formula & case & theory & remark & log10 of the equilibrium fractional coverage by the intact molecule at 250 °C, ignoring reactions \\
\hline
bare TaN(100) (cubic, distorted) & tetrakis(dimethylamido)hafnium adsorbed, 1.54 nm² periodic slab, gas held at 10 Pa & transition-state theory on rev-vdW-DF2//r2SCAN+rVV10 & not checked against measurements; a structure isn't fully relaxed; includes a rearrangement of the surface; its electronic state is in doubt; the ideal slab's distortion is peculiar to this cell & 0.0 \\
wurtzite CoO(0001) with 5.7 bridging OH per nm² (a model of cobalt's native oxide), carrying the product of O-H* + Mo(NtBu)2(NMe2)2 → O-Mo(NtBu)2(NMe2)* + HNMe2 & H2 adsorbed, 1.40 nm² periodic slab, gas held at 10 Pa & transition-state theory on optB88-vdW//r2SCAN+rVV10 & not checked against measurements; the reference surface relaxed to a lower form; this method nearly closes the oxide's gap & -7.1 \\